Formula & Symmetry & System & Functional & Remark & Result \\
\hline
Ag2PtF6 & R-3 & - & DFT-LDA & doubtful: it relaxed to a cell whose proportions differ from the given one's by over 8% & Debye temperature from elastic constants 144.6 K \\
SrPdAuSi₂ & I4̄m2 & -2.4% uniaxial strain along [110] & r2SCAN meta-GGA & - & unit-cell parameter a 4.347 Å; c-axis lattice parameter 10.04 Å; volumetric mass density 7.832 g/cc; mean distance to the closest neighbouring atom 2.634 Å; shortest center-to-vertex distance in the Pd coordination polyhedron 2.531 Å; longest Pd–neighbour distance in the first coordination sphere 2.531 Å \\